Formula  Symmetry  System  Functional  Result
Ca₂P₂O₇  P2₁/c, No. 14  T/K = 300  r2SCAN  median heat-carrier MFP 3.5 nm; median velocity of the phonons responsible for heat conduction 2.6 km s⁻¹; median relaxation time of heat-carrying phonons 1.3 ps
tin tungsten oxide SnW₂O₈  P2/c, No. 13  -  r2SCAN  static dielectric constant ε0 13.1